Computed values

Formula	Symmetry	Method	Hole effective mass (harmonic mean over directions) [mₑ]
rhombohedral AlSiSbN₄	R3, no. 146	r²SCAN	1.673